PBEsol gives hafnium ruthenium cobalt boride (HfRuCo<sub>2</sub>B) [P2/m] a lattice constant a of 3.848 Å, a lattice constant b of 3.848 Å and a lattice constant c of 4.041 Å.